First-principles data

| Formula | Space group | Theory | Minimum rhodium–selenium bond distance d_min [Å] | Minimum uranium–selenium bond distance d_min [Å] | Minimum cesium–selenium bond distance d_min [Å] |
|---|---|---|---|---|---|
| CsRhUSe3 | No. 63 | r2SCAN+rVV10 | 2.44 | 2.80 | 3.56 |